Calculated properties

formula & system & theory & remark & mean energy of the lowest majority-spin W d level in the conduction band (above the valence band edge) [eV] & bottom of the lowest majority-spin W d level in the conduction band (above the valence band edge) [eV] & top of the lowest majority-spin W d level in the conduction band (above the valence band edge) [eV] & filling of the lowest majority-spin W d level in the conduction band [%] & share on W of the lowest majority-spin W d level in the conduction band [%] \\
\hline
bulk SnO₂ (P42/mnm) in which W substitutes for 4.17 mol% of the Sn (dopant density 1.1×10²¹ cm⁻³) & periodic array of neutral dopants, at the undoped r2SCAN lattice, no spin-orbit coupling & HSE06 on r2SCAN geometries & not checked against measurements; dopant states pin the Fermi level, so the carrier count is an estimate & 3.94 & 3.90 & 3.95 & 62 & 68 \\
In2O3 (Ia-3) with W on 3.12% of the In sites (9.5×10²⁰ cm⁻³) & periodic array of neutral dopants, site beside 6 O, at the undoped r2SCAN lattice, site symmetry 2, no spin-orbit coupling & TASK on r2SCAN geometries & not checked against measurements; another form is close in energy, and other methods may prefer it & 2.95 & 2.88 & 3.01 & 100 & 72 \\